First-principles data

r²SCAN predicts that MoSi (space group P213) has a spectral position of the reflectivity minimum of 620 nm and a reflectance at the local minimum of the reflection spectrum of 38 %.
r²SCAN gives Hg2CuCs3F9 (space group C2/m) a size of the spin moment per copper atom with spin-orbit interaction included of 0.75 μ_B.
r²SCAN+rVV10 gives GaPSe2S2 (space group P222) an E(VB) − E(VB−1) of 0.72 eV.
r²SCAN+rVV10 predicts that C14H19NO3 (space group P21) has a N 2p PDOS per atom integrated over occupied states of 3.3 and an occupied N 2p band centre relative to the VBM of -4.56 eV.
r²SCAN gives ScCoIrSn (space group F-43m) a distance between the nearest cobalt and tin atoms of 2.75 Å, a distance between the nearest scandium and cobalt atoms of 2.75 Å and a distance between the nearest scandium and iridium atoms of 2.75 Å.
r²SCAN gives Pt4Ni (space group I4/m) a slope of ln(magnetic moment) vs. ln(volume) of 1.75 and an inverse volume compressibility of 250 GPa.
HSE06 predicts that C20H16MnN6O10 (space group P-1) has a calculated Eg of 3.45 eV.
r²SCAN gives InIrTiMg (space group P4mm) a N(EF) of 0.14 per eV per atom.